## Dion–Jacobson rubidium lanthanum tantalate, +2% biaxial strain in the (110) plane
r²SCAN results
total energy per atom referenced to zero strain: 5.488 meV per atom
direction-averaged in-plane stress σ_ip (positive for tension): 3.015 GPa